Compound, System, Theory, Remark, ¹⁷O quadrupole coupling constant (C_Q) [MHz]
amorphous InGaZnO4, "O atom (bonded to 2 In and 1 Ga; 2.96 Å from the defect) at an O vacancy holding one H (charge -1; as H on metal; the missing O was bonded to 2 In, 1 Ga and 1 Zn; nearest metals In at 1.6 Å, In at 2.0 Å, Zn at 2.2 Å, Ga at 3.3 Å and Ga at 3.4 Å)", HSE06 on r²SCAN geometries, "such values missed their lab check; a learned potential made the glass; metals trap two of the electrons, and in HSE06 such forms are almost never as stable as charge +1", 6.30